{"formula": "ordered WS0.5Se0.5Te", "sg": "P3m1", "case": "neutral Se-site vacancy, 24-atom supercell, referenced to the pure elements", "xc": "r²SCAN+rVV10", "defect formation enthalpy ΔHf [eV]": 3.5}
{"formula": "yttrium scandium aluminum nitride (YScAlN3)", "sg": "C2/m", "case": "neutral interstitial O atom, 36-atom supercell, referenced to the pure elements", "xc": "DFT-PBE", "defect formation enthalpy ΔHf [eV]": -0.1}
{"formula": "CdSnSeTe", "sg": "R3m", "case": "neutral Sn antisite on the Te site, 28-atom supercell, referenced to the pure elements", "xc": "DFT-PBE", "defect formation enthalpy ΔHf [eV]": 1.3}
{"formula": "platinum palladium silicide (PtPdSi2)", "sg": "Pmn21", "case": "neutral Si-site vacancy (site 2 of 2), (001) biaxial strain ε = +1.6% (indexed on the ordered crystal's axes), 32 atoms per cell, elemental reference states", "xc": "DFT (LDA)", "defect formation enthalpy ΔHf [eV]": 1.4}
{"formula": "ordered Ga1.5Al0.5O3", "sg": "R3", "case": "neutral Al antisite on the Ga site (site 3 of 3), 40-atom supercell, referenced to the pure elements", "xc": "SevenNet-0 (machine-learned potential)", "defect formation enthalpy ΔHf [eV]": -2.9}
{"formula": "ordered Hf0.5Ti0.5NbN2", "sg": "Pmm2", "case": "neutral N-site vacancy (next to 2 Hf, 2 Nb and 2 Ti), 32-atom supercell, referenced to the pure elements", "xc": "PET-OMat-S (machine-learned potential)", "defect formation enthalpy ΔHf [eV]": 2.7}
{"formula": "ordered W0.5Mo0.5S0.25Se1.75", "sg": "P3m1", "case": "neutral Se antisite on the Mo site (site 2 of 2), 36-atom supercell, referenced to the pure elements", "xc": "PBE+D3(BJ)", "defect formation enthalpy ΔHf [eV]": 5.0}
{"formula": "Zn2SSe", "sg": "P3m1", "case": "neutral Se vacancy, under -3% of biaxial strain in the (0001) plane, 36-atom cell, from the pure elements", "xc": "DFT-PBE", "defect formation enthalpy ΔHf [eV]": 2.4}